crystal, symmetry, case, lab value, functional, result
AlGa3O6, R3, +2% biaxial strain in the (0001) plane, -, LDA, mean electron mass 0.26 m_e
Bi2GeO5, Cmc21, -, "Bi2GeO5 (orthorhombic, Cmc21): optical gap = 3.35 eV (powder, nanostructure, from absorption edge near 370 nm, nanosheet microflowers, UV-vis diffuse reflectance)", HSE06, computed smallest direct gap 3.851 eV